Calculated properties

Calculations on In2SiGeS6 (space group Cm, monoclinic) with HSE06+D3(BJ) yield a mean atomic volume of 21.4 A^3/atom. With r2SCAN, we obtain for Ir2SnPb3 (space group Pn-3m) a mean atomic volume of 23.7 A^3/atom. Calculations on AlRhNiZn intermetallic (space group Imm2, orthorhombic) with r2SCAN yield a mean atomic volume of 12.5 A^3/atom. Calculations on Li2SnSTe2 (space group P3m1, trigonal) with PET-OMAD-S (machine-learned potential) yield a mean atomic volume of 22.6 A^3/atom. With PBEsol, we obtain for Ru2Cu intermetallic (space group R32, rhombohedral) a mean atomic volume of 12.8 A^3/atom. With MS-PBEl, we obtain for ZrFeRhGa intermetallic (space group F-43m, cubic) (ε_biax = -0.75% in the (001) plane) a mean atomic volume of 14.5 A^3/atom. With PBEsol, we obtain for pirquitasite (Ag2ZnSnS4) (space group I-4, tetragonal) (under 2 GPa pressure) a mean atomic volume of 21.7 A^3/atom. With HISS, we obtain for LiMgIrSn intermetallic (space group F-43m, cubic) a mean atomic volume of 15.9 A^3/atom. Calculations on Ba3HfZr2O9 (space group P-3m1) with r²SCAN+D3(BJ)-ATM yield a mean atomic volume of 14.7 A^3/atom. Calculations on PbCdS2 (space group Amm2) with rVV10 yield a mean atomic volume of 24.8 A^3/atom. Calculations on the rubidium potassium selenide RbKSe5 (space group Cm, monoclinic) with PET-OMat-S (machine-learned potential) yield a mean atomic volume of 31.6 A^3/atom. Calculations on Mg4Rh3Ir (space group R-3m) with HSEsol yield a mean atomic volume of 14.3 A^3/atom. With HSE06, we obtain for Co4MnFe3 intermetallic (space group Im-3m, cubic) a mean atomic volume of 11.8 A^3/atom. Calculations on the barium strontium zirconium oxide BaSrZr2O6 (space group P-6m2, hexagonal) with MACE-MPA-0 (machine-learned potential) yield a mean atomic volume of 15.7 A^3/atom. Calculations on Tl3H2F (space group Immm) (at 1.5 GPa) with r2SCAN (remark: doubtful: this method may have relaxed the cell to another structure than the given one) yield a mean atomic volume of 19.2 A^3/atom. With PBEsol, we obtain for MnNi3Ga2 intermetallic (space group P-3m1, trigonal) (ε_biax = +0.75% in the (0001) plane) a mean atomic volume of 11.9 A^3/atom.